Calculations on CHCC on Al/Co-terminated CoAl(110) with rev-vdW-DF2 yield a net Bader charge of the adsorbate of -1.67 e, a work-function difference between the surface with and without the adsorbate, one adsorbate per 0.91 nm² of -0.17 eV and a largest harmonic frequency of the adsorbed species of 2971 cm^-1.